Computed values

bcc Mo Σ5 (310)[001] symmetrical tilt grain boundary containing Cl, substituting for Mo, 3.19 solute atoms per nm²; DFT-r2SCAN; shortest Cl-Mo contact: 2.37 Å; net Bader charge of the Cl solute atom: -0.83 e; segregation-induced normal expansion of the grain boundary, relative to the undecorated boundary: -0.05 Å